When C7H5Br2NO (P2_12_12_1) is calculated with r2SCAN+rVV10, the V/N is 13 Å³/atom. When Hf5CuSb3 (P6_3/mcm) is calculated with r2SCAN meta-GGA, the optical dielectric constant (real part, 633 nm) is 5.1 and the absorptive part ε2 of the complex permittivity for 633 nm light is 21. We ran r2SCAN+U on CsCaTiF6 (C2/m) and found that its density of states effective mass for electrons is 16 mₑ, its conduction band effective density of states Nc at 300 K is 1.6e+21 cm^-3, its energy distance to the next-lowest conduction band with the same spin orientation is 0.00 eV, its separation between Ec↑ and Ec↓ is 0.60 eV, its effective hole mass is 35 mₑ and its hole density-of-states effective mass is 13 mₑ. When Sc2ZrAgO (P4/mmm) is calculated with r2SCAN meta-GGA, the ε2 at 3 eV excluding the intraband (Drude) term is 7.4 and the ε2 at 5 eV excluding the intraband (Drude) term is 8.0. We ran r2SCAN meta-GGA on Hf3ZrC2Sb2 (P3m1) and found that its normalized first moment of the occupied Sb 5s projected density of states about EF is -9.99 eV, its Sb 5p electron count per atom (filled states) is 3.5 and its normalized first moment of the occupied Sb 5p projected density of states about EF is -3.51 eV. We ran r2SCAN meta-GGA on Sr2Au3In4Bi (P-4m2) and found that its closest Au–In contact distance is 2.68 Å, its closest In–Bi contact distance is 2.95 Å and its closest Sr–Au contact distance is 3.58 Å. We ran r2SCAN+rVV10 on K2BiPuSe4 (P2/m) and found that its average net Bader charge per K atom is 0.80 e, its average net Bader charge per Bi atom is 1.20 e, its average net Bader charge per Pu atom is 1.74 e and its average net Bader charge per Se atom is -1.13 e. When Cs3Li2NpBr9 (P-3m1) is calculated with r2SCAN+U, the closest Li–Br contact distance is 2.48 Å, the closest Np–Br contact distance is 2.77 Å and the closest Cs–Br contact distance is 3.77 Å.